Calculations on AlGaN2 (R3m) with PET-OMat-S (machine-learned potential) yield a G_VRH of 114.9 GPa, a Young's modulus (Voigt–Reuss–Hill average) of 284.1 GPa, an elastic stiffness constant C11 of 365.3 GPa, an elastic stiffness constant C12 of 103.0 GPa, an elastic stiffness constant C13 of 71.83 GPa and an elastic stiffness constant C33 of 394.9 GPa.